First-principles data

Calculations on Zr₈Ni₉Si₇ (Cm, monoclinic) with r²SCAN yield a net moment of 0.00 μB/atom. With HSE06, as a correction to r2SCAN+rVV10, we obtain for the (11-20) surface of KOsF6 (R-3) an ionisation energy by HSE06 of 9.17 eV. With HSE06, as a correction to r2SCAN+rVV10, we obtain for the RbMgSiTe₃ (110) surface (C2/m, monoclinic) an ionisation energy by HSE06 of 5.18 eV and an electron affinity by HSE06 at the most stable face of 2.56 eV. With PBEsol, we obtain for Y₄CoAu₃Pb₄ (P4̄3m, cubic) a net moment of 0.08 μB/atom. Calculations on the (100) surface of HfNbO3N (P21) with r²SCAN yield a surface energy of 1.46 J/m2. Calculations on PbSiC2 (I-42d) with HSE06 with spin-orbit coupling yield a theoretical band gap of 2.22 eV. Calculations on Hf₂V₃N₅ (C2/m, monoclinic) with r²SCAN yield an energy of formation of -1.56 eV/atom. With r²SCAN, we obtain for TlGe₂₃Si₁₁O₆₈(AsO₄) (P1, triclinic) a cohesive energy of 5.29 eV/atom. With r²SCAN, we obtain for MgWN₂ (P2₁/m, monoclinic) a net moment of 0.00 μB/atom. Calculations on the FeZn₂ (110) surface (P4/mmm, tetragonal) with r²SCAN yield a surface energy of 1.31 J/m2. Calculations on the Mo₂GaB₂ (201) surface (P4/mbm, tetragonal) (slab: large) with r²SCAN yield an adsorption energy of C by r2SCAN of 2.06 eV, an adsorption energy of O by r2SCAN of -1.27 eV and an adsorption energy of C less that of O by r2SCAN of 3.33 eV. Calculations on Y₂Al₂₅N₂₇ (F222, orthorhombic) with r²SCAN yield a bulk modulus of 198 GPa.